Simulation summary

4H-SiC (#186), niobium substitutional on silicon, polytype 4H, cubic (k) Si site, charge state +1, N_def = 1E20 cm^-3, direction-averaged, carrier scattering of phonons omitted | HSE06 (partly with r2SCAN force constants) + T-matrix and Boltzmann transport (remark: the same calculation in r2SCAN missed its lab check on dopants that give free carriers; the defect's scattering is probably a little low; from a small supercell, whose images affect the defect strongly) | suppression of the phonon thermal conductivity at room temperature: 62 % | added lattice thermal resistivity Δ(1/κL) at room temperature: 3.5 m K/kW